DFT results

Task: estimate the BLYP result for Au1 Br2 I2 K5 (space group Cm, monoclinic) (remark: doubtful: it includes the strain energy of another functional's geometry).
Answer: energy of mixing from K5AuI4 and K5AuBr4 in the C2/m structure 4.907 meV/atom

Task: estimate the DFT-PBEsol result for K5AuI3Br (space group Cm).
Answer: energy of mixing from K5AuI4 and K5AuBr4 in the C2/m structure 3.264 meV/atom and hole mass (harmonic mean over directions) 5.313 m_e

Task: estimate the DFT-HSE06 result for Au1 Br3 I1 K5 (space group Cm, monoclinic) (remark: doubtful: it includes the strain energy of another functional's geometry).
Answer: energy of mixing from K5AuI4 and K5AuBr4 in the C2/m structure 3.832 meV/atom